Computed values

melt-quenched amorphous InGaZnO$_4$ (quench rate 270 K/ps), In atom (neighbours O at 2.06, 2.12, 2.15 and 2.16 Å; nearest metal Zn at 2.82 Å; 2.1 Å from the defect) at an O vacancy holding one H (charge 0; as H on metal; the missing O was bonded to 1 In, 1 Ga and 1 Zn; nearest metals Zn at 1.7 Å, In at 2.1 Å, Ga at 2.5 Å, Zn at 3.2 Å and Zn at 3.5 Å) | LAK on r2SCAN geometries (remark: not checked against measurements; a learned potential made the glass; the isotropic part lacks core polarization; this form is never the stable one in HSE06) | isotropic ¹¹⁵In hyperfine coupling 999 MHz | principal ¹¹⁵In hyperfine value (smallest in size) 930 MHz | principal ¹¹⁵In hyperfine value (middle in size) 943 MHz | principal ¹¹⁵In hyperfine value (largest in size) 1124 MHz
HF adsorbed on Al-terminated Al3Ta(110) | optB88-vdW//rev-vdW-DF2 (remark: the same calculation in rev-vdW-DF2 missed its lab check) | adsorption energy (negative if bound) -0.31 eV
Ni$_5$Al$_3$ [Cmmm], Ni self-interstitial (Ni$_{\mathrm{i}}$), cell chosen so that a < b | PBEsol + transition-state theory with r2SCAN vibrations (remark: the same calculation in r2SCAN missed its lab check on diffusion in compounds) | log10 of the defect's own diffusion coefficient in cm²/s at 300 °C (along c) -6.0
the reaction RhCl3* + SiH3* → RhCl2* + SiH3Cl* on Si-terminated MnP-type RhSi(011) (axes b < a < c) | rev-vdW-DF2 (remark: further bonds break past the saddle) | Rh-Cl distance in the transition state (breaking bond) 2.44 Å | Cl-Si distance in the transition state (forming bond) 2.82 Å | magnitude of the transition state's imaginary frequency (rigid slab) 173 cm-1 | net Bader charge on the adsorbate in the transition state -1.70 e | zero-point correction to the forward barrier -0.05 eV
In-doped wurtzite GaN with In on 33.3% of cation sites, (0001) film, 0% epitaxial strain, one Ga$_{32}$In$_{16}$N$_{48}$ SQS supercell | r2SCAN+rVV10 (remark: not checked against measurements) | static permittivity perpendicular to c (at fixed strain) 10.70 | static permittivity along c (at fixed strain) 11.85
bare GaAs(110) surface, neutral Si atom on Ga's site, 1.35 nm² simulation cell | r2SCAN+rVV10 (remark: this method missed its lab check; may include the trapping of the dopant's carrier) | segregation energy from the sixth atomic layer to the top atomic layer (negative if favourable) -0.81 eV | segregation energy from the sixth atomic layer to the second atomic layer (negative if favourable) -0.47 eV | segregation energy from the sixth atomic layer to the third atomic layer (negative if favourable) -0.31 eV | segregation energy from the sixth atomic layer to the fourth atomic layer (negative if favourable) -0.21 eV
CoCl2(10-14), reaction CoH2* → Co vacancy + CoH2(g) at a top Co atom (originally bonded to 5 Cl), 1.49 nm² cell | RPBE//r2SCAN+rVV10 (remark: not checked against measurements; a state may be metastable; includes a rearrangement of the surface) | desorption energy of the etch product 2.36 eV
CHF$_3$ adsorbed on the clean β-Si$_3$N$_4$(0001) surface, molecular adsorbate, areal density 0.67 nm⁻² | ωB97M-V//r2SCAN+rVV10 (remark: not checked against measurements; the surface is metastable, as it has a lower form; at best metastable, as a reacted form is lower in r2SCAN+rVV10) | adsorption energy (negative if bound) -0.94 eV
gas-phase dissociative ionization e⁻ + Zr(OEt)3 → Zr(OEt)2 + OEt⁺ (rearranged) + 2 e⁻ | ωB97M-V//ωB97X-D3(BJ) (remark: not checked against measurements; a ground state's spin is unsure; spin-contaminated) | thermochemical threshold energy at 0 K 11.36 eV
amorphous In-Ga-Zn oxide (In:Ga:Zn = 5:1:3), O atom (bonded to 3 In and 1 Zn; 2.69 Å from the defect) at an O vacancy holding one H (charge +1; as H on metal; the missing O was bonded to 3 In and 1 Zn; nearest metals In at 1.9 Å, In at 2.5 Å, In at 2.5 Å, Zn at 2.6 Å and In at 3.3 Å) | r²SCAN (remark: such values missed their lab check; a learned potential made the glass; includes a lasting rearrangement of the glass) | quadrupole coupling C_Q of ¹⁷O 2.91 MHz | field-gradient asymmetry η 0.87
sapphire (Al$_2$O$_3$), Y dopant on an Al site (Y$_{\mathrm{Al}}$), charge +1, spin 1/2, about C1 symmetry, nucleus: Al with 6 O at 1.84 to 1.96 Å, 1.94 Å from the atom with the most spin | PBEsol on HSE06 geometries | quadrupole coupling eQVzz/h of ²⁷Al 2.71 MHz | net spin on the atom (in its Voronoi cell) 0.000 electrons
ZrCl$_4$ on hydroxylated monoclinic HfO$_2$($\bar{1}$11) with 2.3 terminal and 2.3 bridging OH per nm², coverage 0.76 per nm², reacted: split into ZrCl3 (on Hf and O) and Cl (on Hf), 1 Zr-Cl bond opened | rev-vdW-DF2//r2SCAN+rVV10 (remark: not checked against measurements; other products may be lower) | reactive adsorption energy from the gas (negative if exothermic) -2.57 eV
reaction Ru(chd)(CO)* → Ru(CO)* + chd* on Ru(10-11), chd: 1,3-cyclohexadiene | RPBE//rev-vdW-DF2 (remark: close to its periodic image, so may depend on the cell's size; the barrier may be too low, as DFT didn't follow the whole path; DFT didn't follow the whole path) | activation barrier from the adsorbed reactant 1.19 eV
hexagonal La$_2$O$_3$, Y dopant on a La site complexed with a vacant La site (Y$_{\mathrm{La}}$–Vac$_{\mathrm{La}}$), ground-state configuration along the migration path | r²SCAN (remark: a rival form or path lies close; not checked against measurements) | lowest principal value of the elastic dipole (positive if it expands the crystal) (charge -3, Fermi level at the valence band top) -1.0 eV | middle principal value of the elastic dipole (positive if it expands the crystal) (charge -3, Fermi level at the valence band top) 5.9 eV | highest principal value of the elastic dipole (positive if it expands the crystal) (charge -3, Fermi level at the valence band top) 7.2 eV
zinc-blende GeSi, Al dopant on a Si site (Al$_{\mathrm{Si}}$) | HSE (remark: may be too deep; not checked against measurements) | transition level above valence band (0/-1) 0.14 eV | transition level below conduction band (0/-1) 0.96 eV
splitting of chemisorbed C$_2$H$_2$ into adsorbed CHC and a hydrogen adatom on Si-terminated Mo$_5$Si$_3$(110) | harmonic transition-state theory on r2SCAN+rVV10//rev-vdW-DF2 (remark: the same calculation in rev-vdW-DF2 missed its lab check on barriers) | log10 of the forward rate constant in s⁻¹ (200 °C) -3.4 | log10 of the forward rate constant in s⁻¹ (300 °C) -0.4 | log10 of the forward rate constant in s⁻¹ (400 °C) 1.7 | log10 of the backward rate constant in s⁻¹ (300 °C, per site at unit coverages) 2.2 | log10 of the reaction probability per collision from the gas (300 °C) 0.0
interstitial H in a non-crystalline In-Al-Zn mixed oxide (In:Al:Zn = 3:1:2 by moles of metal), defect charge -1, H bridging two In at 1.79 and 2.37 Å, H to nearest O 2.54 Å | r²SCAN (remark: a learned potential made the glass; this method's wavenumbers just missed their lab check) | highest harmonic wavenumber of H 1590 cm-1 | Bader charge of H -0.44 e
rock-salt TiN, migration of the Sn$_{\mathrm{Ti}}$–Vac$_{\mathrm{Ti}}$ pair, path: the lowest for long-range travel | GGA-PBEsol (remark: a rival form or path lies close; not checked against measurements) | migration volume (positive if pressure raises the barrier) 6.5 Å³ | slope of the migration barrier with tensile biaxial strain in the (001) plane (minimum over orientations) -305 meV/% | slope of the migration barrier with tensile biaxial strain in the (001) plane (maximum over orientations) -142 meV/% | slope of the migration barrier with tensile strain under uniaxial stress along [100] (minimum over orientations) -127 meV/% | slope of the migration barrier with tensile strain under uniaxial stress along [100] (maximum over orientations) 9 meV/%
Ir 5-mer on Si(111) with a complete CH$_3$ termination of one CH$_3$ on every top Si atom, lowest-energy isomer identified, without surface reaction | r2SCAN+rVV10 (remark: this method missed its lab check; rests on an intact structure that is metastable against reacting with the surface) | energy per atom relative to the bulk metal 3.66 eV | binding energy per atom against free atoms (positive if bound) 3.92 eV | energy to split into adsorbed clusters of 3 and 2 atoms 4.99 eV
breaking of the Si-N bond by OH⁻(aq) in SiN_x modeled as the cluster SiF3-NHSi(OH)3, extra explicit waters: 3, etchant: 1 M, mechanism: associative | PBE0-D3(BJ)/SMD//B3LYP-D4 (remark: this method missed its lab check; ωB97M-V's Si-N barriers are far below those from measured etch rates) | Gibbs energy barrier at 25 °C (largest rise from the reactants or any minimum reached first) 61.2 kJ/mol | log10 of the Eyring rate per bond in s⁻¹ (25 °C, 1 mol/L of etchant) 2.1
reaction Co(acac)2(g) + 3 SiH2Cl2(g) → CoSi2(s) + CH3CHCHC(CH3)O(g) + CH3CCH(g) + SiCl2(g) + HCHO(g) + CO(g) + 4 HCl(g) + H2O(g), acac: acetylacetonate | ωB97M-V with measured sublimation enthalpies and rev-vdW-DF2's formation energy of the solid (remark: this method missed its lab check) | reaction enthalpy at 298 K 6.45 eV
2H-WS$_2$:Ta (P63/mmc, [Ta] = 7.7×10²⁰ cm⁻³, 4.17% of W sites), bulk layered material, ordered neutral dopants, lattice constants fixed at pristine r2SCAN+rVV10 values, SOC neglected | r2SCAN on r2SCAN+rVV10 geometries (remark: not checked against measurements) | Fermi level below the valence band edge (undoped host with as many holes in rigid bands) 0.424 eV | density of states at the Fermi level (undoped host with as many holes in rigid bands) 3.1e+21 per eV per cm³
free-standing (100) slab of polar orthorhombic (Pca21) Hf$_{0.5}$Zr$_{0.5}$O$_2$ with 6 cation layers, c-axis polarization, alternating hafnium and zirconium planes, uncovered surfaces | r2SCAN+rVV10 (remark: this method missed its lab check) | change from the bulk in the spacing between cation layers 1 and 2 (counted from the polarization's positive face) 1.1 % | change from the bulk in the spacing between cation layers 2 and 3 (counted from the polarization's positive face) 0.8 % | change from the bulk in the spacing between cation layers 3 and 4 (counted from the polarization's positive face) 0.5 % | change from the bulk in the spacing between cation layers 4 and 5 (counted from the polarization's positive face) 0.8 % | change from the bulk in the spacing between cation layers 5 and 6 (counted from the polarization's positive face) 1.5 %
a free-standing (001) film of 7 cation layers cut from brookite (Pbca) TiO2, indexed on a 9.2 × 5.4 × 5.1 Å cell, bare | PBEsol on r2SCAN+rVV10 geometries (remark: not checked against measurements; these methods wrongly put other TiO2 phases below rutile) | energy relative to the bulk rutile (P42/mnm) phase 187.7 meV per cation | energy of the crystal that it was cut from relative to the bulk rutile (P42/mnm) phase -41.9 meV per cation